First-principles data

PBEsol run on orthorhombic ordered BeZnS0.5Te1.5 (Pmm2), at a pressure of 2 GPa finished: me* = 0.37 m_0